HSE06 predicts that an N vacancy near the Si3N4/polar-GaN interfaces (1.4 Å into the amorphous Si3N4 from interface 2, the N face, (000-1), of GaN against Si3N4, total charge +2, reaction: H in the N vacancy → the vacancy + H on a nearby anion) (remark: one path at one site in one model; not checked against measurements) has an energy barrier from the initial state to the transition state of 1.04 eV, an Ea,rev of 2.66 eV and a reaction energy ΔEr (EFS − EIS) of -1.62 eV. HSE06 predicts that a threefold-coordinated Ge with two Si and one Ge neighbours and an unpaired dangling bond, near SiO2 on relaxed Si0.25Ge0.75(001) (1.4 Å into the Si0.25Ge0.75 from interface 1, total charge 0, reaction: Ge• + HF → Ge-F + H) (remark: one path at one site in one model; the released atom ends up bonded, not free; not checked against measurements) has an energy barrier from the initial state to the transition state of 1.72 eV, an Ea,rev of 1.28 eV and a reaction energy ΔEr (EFS − EIS) of 0.44 eV.